| crystal | symmetry | theory | remark | net magnetic moment [μB/atom] |
|---|---|---|---|---|
| CoHo3O6 | Cmc21, #36 | r2SCAN | 4f moments left out; the magnetic order is undecided | 0.40 |